Q: What does DFT-HSE06 give for the W interstitial defect inside an unsupported 2H-WSe2 monolayer with 2% in-plane biaxial tensile strain (remark: a charge is only barely stable)?
A: The stable charge state at midgap Fermi level is 0.00 e, the highest stable charge state is 1 e and the lowest stable charge state is -1 e.